First-principles data

| Crystal | Symmetry | Functional | Relative increase in electrical resistivity with temperature at 300 K [% per K] | ρ(77 K) [μΩ·cm] | ρ_wire (8 nm, 300 K, best of three axes) [μΩ·cm] | Current-weighted MFP at 300 K [nm] | τ_Drude (300 K) [fs] | Electronic thermal conductivity from the Wiedemann–Franz law at 300 K [W/(m K)] |
|---|---|---|---|---|---|---|---|---|
| Tb3SiBr3 | I4132, No. 214 | r2SCAN | 0.35 | 17 | 130 | 6.0 | 15 | 8.3 |